Computed values

crystal	case	theory	remark	result
amorphous In-Ga-Zn-O (In:Ga:Zn = 1:3:2)	Ga atom (bonded to 4 O; 3.87 Å from the defect) at interstitial H (charge +1; as a hydroxyl; nearest metals Zn at 2.3 Å, Ga at 2.3 Å, Zn at 2.8 Å, Ga at 2.9 Å and Ga at 3.0 Å)	r2SCAN	such values missed their lab check; a learned potential made the glass; includes a lasting rearrangement of the glass	quadrupole coupling C_Q of ⁷¹Ga -18.7 MHz; field-gradient asymmetry η 0.33
amorphous In-Ga-Zn-O (In:Ga:Zn = 1:4:1)	Ga atom (bonded to 4 O; 3.86 Å from the defect) at an O vacancy holding one H (charge -1; as H on metal; the missing O was bonded to 2 Ga and 1 Zn; nearest metals Zn at 1.6 Å, Ga at 1.7 Å, Ga at 1.9 Å, Ga at 3.2 Å and Ga at 3.2 Å)	r2SCAN	such values missed their lab check; a learned potential made the glass; metals trap two of the electrons, and in HSE06 such forms are almost never as stable as charge +1; the sign means little, as η is near 1	quadrupole coupling C_Q of ⁷¹Ga -9.5 MHz; field-gradient asymmetry η 0.98
In-Ga-O in the amorphous phase (In:Ga at. ratio 3:1)	Ga atom (bonded to 5 O at 1.86 to 2.11 Å), non-defective cell, melt-quench realization 5	r2SCAN	such values missed their lab check; a learned potential made the glass	quadrupole coupling C_Q of ⁷¹Ga -12.2 MHz; field-gradient asymmetry η 0.74
amorphous In-Ga-Zn-O (In:Ga:Zn = 2:3:1)	Ga atom (bonded to 5 O at 1.82 to 2.10 Å), non-defective cell, melt-quench realization 3	HSE06 on r2SCAN geometries	such values missed their lab check; a learned potential made the glass	quadrupole coupling C_Q of ⁷¹Ga 17.7 MHz
amorphous In-Ga-Zn oxide (In:Ga:Zn = 3:2:1)	Ga atom (with a share of the trapped electrons; neighbours O at 1.88, 1.91 and 1.93 Å; nearest metal In at 2.96 Å; 1.59 Å from the defect) at an O vacancy (charge 0; the missing O was bonded to 3 In and 1 Ga; nearest metals Ga at 1.6 Å, In at 2.0 Å, In at 2.6 Å, In at 2.6 Å and In at 3.6 Å)	HSE06 on r2SCAN geometries	such values missed their lab check; a learned potential made the glass; the sign means little, as η is near 1	quadrupole coupling C_Q of ⁷¹Ga 16.6 MHz; field-gradient asymmetry η 0.98
In-Ga-O in the amorphous phase (In:Ga at. ratio 1:5)	Ga atom (bonded to 4 O; 3.61 Å from the defect) at an O vacancy holding one H (charge +1; as H on metal; the missing O was bonded to 1 In and 2 Ga; nearest metals Ga at 2.0 Å, In at 2.1 Å, Ga at 3.0 Å, Ga at 3.1 Å and Ga at 3.6 Å)	LAK on r2SCAN geometries	such values missed their lab check; a learned potential made the glass	quadrupole coupling C_Q of ⁷¹Ga 22.4 MHz
In-Ga-O in the amorphous phase (In:Ga at. ratio 2:1)	Ga atom (bonded to 5 O; 3.13 Å from the defect) at interstitial H (charge +1; as a hydroxyl; nearest metals In at 2.4 Å, In at 2.4 Å, In at 3.0 Å, Ga at 3.1 Å and Ga at 3.1 Å)	HSE06 on r2SCAN geometries	such values missed their lab check; a learned potential made the glass	quadrupole coupling C_Q of ⁷¹Ga -18.5 MHz
am-Ga2O3	Ga atom (neighbours O at 1.81, 1.85, 1.87 and 1.88 Å; nearest metal Ga at 2.81 Å; 2.11 Å from the defect) at an O vacancy (charge +2; the missing O was bonded to 3 Ga; nearest metals Ga at 2.1 Å, Ga at 2.2 Å, Ga at 3.0 Å, Ga at 3.1 Å and Ga at 3.3 Å)	HSE06 on r2SCAN geometries	such values missed their lab check; a learned potential made the glass	quadrupole coupling C_Q of ⁷¹Ga -17.7 MHz; field-gradient asymmetry η 0.82
Ga-Zn-O in the amorphous phase (Ga:Zn at. ratio 5:1)	Ga atom (bonded to 5 O at 1.89 to 1.99 Å), non-defective cell, melt-quench realization 4	r2SCAN	such values missed their lab check; a learned potential made the glass	quadrupole coupling C_Q of ⁷¹Ga 8.6 MHz; field-gradient asymmetry η 0.65
Ga-Zn-O in the amorphous phase (Ga:Zn at. ratio 2:1)	Ga atom (bonded to 4 O; 3.96 Å from the defect) at an O vacancy (charge 0; the missing O was bonded to 2 Ga and 1 Zn; nearest metals Ga at 1.5 Å, Ga at 1.6 Å, Zn at 2.4 Å, Zn at 3.1 Å and Ga at 3.2 Å)	r2SCAN	such values missed their lab check; a learned potential made the glass	quadrupole coupling C_Q of ⁷¹Ga 17.2 MHz; field-gradient asymmetry η 0.06
In-Ga-O in the amorphous phase (In:Ga at. ratio 1:1)	Ga atom (bonded to 4 O; to 5 O without the defect; 2.74 Å from the defect) at an O vacancy holding one H (charge -1; as H on metal; the missing O was bonded to 1 In and 3 Ga; nearest metals In at 1.5 Å, Ga at 1.7 Å, Ga at 2.1 Å, Ga at 2.7 Å and Ga at 3.0 Å)	LAK on r2SCAN geometries	such values missed their lab check; a learned potential made the glass; metals trap two of the electrons, and in HSE06 such forms are almost never as stable as charge +1; includes a lasting rearrangement of the glass; the sign means little, as η is near 1	quadrupole coupling C_Q of ⁷¹Ga -16.5 MHz
amorphous In-Ga-Zn-O (In:Ga:Zn = 2:1:1)	Ga atom (bonded to 4 O; 3.68 Å from the defect) at interstitial H (charge -1; as H on metal; nearest metals In at 1.8 Å, In at 1.9 Å, Zn at 2.7 Å, Zn at 3.0 Å and In at 3.2 Å)	LAK on r2SCAN geometries	such values missed their lab check; a learned potential made the glass; usually not the lowest form at this charge; the sign means little, as η is near 1	quadrupole coupling C_Q of ⁷¹Ga -13.1 MHz